First-principles data

tetragonal GeSc<sub>2</sub>Se<sub>2</sub>Te<sub>2</sub> in I-4m2 by LDA (remark: doubtful: the gap is so narrow that the bands may be crossed or inverted) => computed direct band gap 0.268 eV